DFT results

Q: What does PBEsol give for ScAgGa in P-6m2?
A: The D(E) averaged from about 0.2 eV below to about 0.2 eV above EF is 0.714 states/eV per atom and the average Fermi velocity is 4.432 10⁵ m/s.

Q: What does rVV10 give for C6H8N2O2 in P21/c (at 4.5 GPa) (remark: without LO-TO splitting)?
A: The highest optical phonon frequency at Γ is 3122 cm^-1.

Task: estimate the r²SCAN result for V4WC4O in R-3m.
Answer: cell volume per atom 9.3 Å^3/atom

Task: estimate the AM05 result for MgPd6Ga in P4/mmm.
Answer: D(E) averaged from about 0.2 eV below to about 0.2 eV above EF 1.005 states/eV per atom

Q: What does rev-vdW-DF2 give for Hf2TiS5Se in P3m1?
A: The median energy of optical excitations is 2.445 eV.

Task: estimate the GLLB-SC result for beta-acetonitrile (C2H3N) in Cmc21 (pressurized to 4 GPa).
Answer: calculated energy band gap 8.75 eV

Task: estimate the r²SCAN result for Hf2CrNi in P4/mmm.
Answer: ΔHf -0.13 eV per atom

Task: estimate the r²SCAN result for CsCl-type strontium oxide (pressurized to 10 GPa).
Answer: average electron effective mass 0.48 mₑ
Experimentally, SrO (Fm-3m) at ambient pressure has an electron mass of 0.77 m_e (polaron, Hall mobility).

Q: What does LDA give for B2 VRu in Pm-3m?
A: The D(E) averaged from about 0.2 eV below to about 0.2 eV above EF is 1.667 states/eV per atom, the average Fermi velocity is 3.015 10⁵ m/s, the G_Hill is 83.49 GPa, the isotropic Young's modulus in the Voigt–Reuss–Hill (VRH) scheme is 228.4 GPa, the single-crystal elastic constant C11 is 361.6 GPa and the single-crystal elastic constant C12 is 251.2 GPa.

Task: estimate the HSEsol result for In2PAs in P3m1.
Answer: calculated smallest valence-to-conduction band gap at the same k-point 0.731 eV

Task: estimate the vdW-DF3-opt2 result for Pb4Cu4TeSSe4 in P-1 (under biaxial strain of -1.2% in the (100) plane).
Answer: E(ε) − E(0) 1.068 meV atom⁻¹ and mean in-plane stress σ∥ (positive = tensile) -0.521 GPa

Task: estimate the MS0 result for Cd3HgS2Te2 in R3m.
Answer: calculated energy band gap 0.00 eV

Q: What does HSE06+D3(BJ) give for C2H9N5S7 in P-1 (remark: doubtful: it includes the strain energy of another functional's geometry)?
A: The ΔHf is 0.05 eV per atom.

Q: What does N12 give for Zn5Ir6Al in Immm?
A: The cell volume per atom is 13.5 Å^3/atom.

Task: estimate the PBEsol result for La2CoNiCu2Si4 in P4mm (under biaxial strain of +1.5% in the (110) plane).
Answer: reflectance R at λ = 589 nm 47.32 %, n(589 nm) 2.525, extinction coefficient at 589 nm 2.597, n(193 nm) 1.718 and extinction coefficient at 193 nm 2.305

Q: What does PBEsol+DMFT give for YNi2TaO6 in R3 (constrained to the ScNi2TaO6 lattice)?
A: The calculated energy band gap is 3.73 eV.

Q: What does r²SCAN give for Ta6W5Mo in Immm?
A: The B0 is 254 GPa.

Task: estimate the HSE06+D3(BJ) result for C18H10Cl2O2Se2 in P-1 (remark: doubtful: it includes the strain energy of another functional's geometry).
Answer: ΔHf -0.08 eV per atom

Q: What does PBEsol give for CdZnSe2 in P3m1 (-1.2% biaxial strain in the (0001) plane)?
A: The lattice strain Δd/d0 of the (0001) planes is 0.889 %.

Task: estimate the HSE06 result for Zn2Cd2S3Se in Pmm2.
Answer: theoretical density 4.716 g cm⁻³, average nearest-neighbour interatomic distance 2.427 Å, unit cell dimension a 4.035 Å, b 8.030 Å, c-axis lattice parameter 5.768 Å and average distance from the Zn site to its 4 nearest neighbors 2.399 Å

Task: estimate the SevenNet-0 (machine-learned potential) result for La6HfSc2 in C2/m (C2/m chemical order, 67% hetero-pairs).
Answer: transverse elastic wave velocity in the polycrystal 0.831 km s⁻¹ and Debye characteristic temperature from elastic data 88.51 K

Q: What does PBEsol give for cesium hexafluorouranate(V) in R-3?
A: The B0 is 9 GPa.

Task: estimate the PBEsol result for Zr2Zn3Al3 in Pmmm (under biaxial strain of -0.75% in the (100) plane).
Answer: D(E) averaged from about 0.2 eV below to about 0.2 eV above EF 0.296 states/eV per atom, E(ε) − E(0) 1.469 meV atom⁻¹ and mean in-plane stress σ∥ (positive = tensile) -1.793 GPa

Task: estimate the HSE06+D3(BJ) result for CS14 in R-3m (pressurized to 3 GPa).
Answer: calculated energy band gap 3.22 eV